formula	space group	system	functional	result
CsRbPtCl6	F-43m	(110) surface, 7.4 Å film	HSE06@PBE	calculated smallest direct gap 3.577 eV
δ′-Ti2N	I41/amd	(110) surface, 7.3 Å film	MACE-MPA-0 (machine-learned potential)	surface energy 2.49 J/m2